DFT-PBEsol gives Pd3AgCu3AuIn4 [P3m1, No. 156] (remark: doubtful: the cell and its end members may not have kept one structure) an energy of mixing ΔE_mix (reference states: Pd3AgCu4In4 and Pd3AgAu4In4, both in space group P3m1) of -6.387 meV/atom.